Computed values

Calculations on an O atom (bonded to 1 In, 1 Ga and 1 Zn; to 1 In, 1 Ga and 2 Zn without the defect; 3.31 Å from the defect) at interstitial H (charge +1; as a hydroxyl; nearest metals In at 2.4 Å, In at 2.6 Å, Ga at 2.9 Å, Ga at 3.0 Å and Zn at 3.2 Å) in InGaZnO$_{4}$ (amorphous, low density, 5.24 g/cm³) with HSE06 on r²SCAN geometries (remark: such values missed their lab check; a learned potential made the glass) yield an electric quadrupole coupling constant C_Q of the O-17 nucleus of 4.01 MHz.